DFT results

r2SCAN+D3(BJ) predicts that ordered Zr0.75Ti0.25Se2 (space group R-3m, #166) has a lattice parameter along the a axis of 7.466 Å and a lattice constant c of 18.91 Å.